DFT results

formula & case & theory & remark & result \\
\hline
clean tungsten (110) surface & MoCl5 adsorbed on a full inhibitor layer of FC6H4NH2 (bound by FC6H4NH2 → C6H5NF* + ½ H2; 2.7 per nm²), at a gas pressure of 10 Pa, in a 1.48 nm² simulation cell & transition-state theory on optB88-vdW//r²SCAN+rVV10 & not checked against measurements; each molecule is taken to wait as the bound ion; it binds more strongly between the inhibitors; the adsorbed precursor is ionized, so this holds only at about one per cell; with estimated vibrations & log10 of the equilibrium fractional coverage by the intact molecule, ignoring reactions (400 °C) -1.4 \\
amorphous HfO2 with 6.7 OH per nm² & tetraisopropoxohafnium adsorbed on a full inhibitor layer of aniline (bound by aniline + OH* → C6H6N* + H2O; 4.2 per nm²), 1.19 nm² cell, gas at 10 Pa & transition-state theory on HSE06-D3(BJ)//r²SCAN+rVV10 & not checked against measurements; crowded by its periodic images; one patch of a glass that a learned potential made; with estimated vibrations & log10 of the equilibrium fractional coverage by the intact molecule, ignoring reactions (250 °C) -6.8 \\
methylated amorphous SiO2 (a model of SiOCH), with 2.8 Si-CH3 and 1.4 OH per nm², carrying the product of O-H* + Mo(MeCp)(CO)2(NO) → O-Mo(CO)2(NO)* + MeCpH & H2 adsorbed, at a gas pressure of 10 Pa, in a 1.45 nm² simulation cell & transition-state theory on r²SCAN+rVV10 & not checked against measurements; one patch of a glass that a learned potential made; the slab may have a lower form & log10 of the equilibrium fractional coverage by the intact molecule, ignoring reactions (250 °C) -9.6 \\
clean TiN (100) facet & tricarbonyl(trimethylenemethane)ruthenium adsorbed on a full inhibitor layer of pentanenitrile (bound by BuCN → C5H8N* + ½ H2; 2.8 per nm²), at a gas pressure of 10 Pa, in a 1.78 nm² simulation cell & transition-state theory on rev-vdW-DF2//r²SCAN+rVV10 & not checked against measurements; its electronic state is in doubt; with estimated vibrations & log10 of the equilibrium fractional coverage by the intact molecule, ignoring reactions (250 °C) -8.5 \\
clean copper (111) surface & H2O adsorbed on a full inhibitor layer of 1,3-dimethylimidazol-2-ylidene (bound by IMe → C5H7N2* + ½ H2; 3.4 per nm²), at a gas pressure of 10 Pa, in a 1.48 nm² simulation cell & transition-state theory on optB88-vdW//r²SCAN+rVV10 & r2SCAN+rVV10 missed its lab check on layers' densities and losses & log10 of the equilibrium fractional coverage by the intact molecule, ignoring reactions (250 °C) -6.6 \\
clean ruthenium (0001) surface & H2 adsorbed on a full inhibitor layer of methanethiol (bound by MeSH → CH3S* + ½ H2; 6.3 per nm²), at a gas pressure of 10 Pa, in a 1.57 nm² simulation cell & transition-state theory on r²SCAN+rVV10 & this method missed its lab check on layers' densities and losses & log10 of the equilibrium fractional coverage by the intact molecule, ignoring reactions (250 °C) -8.5 \\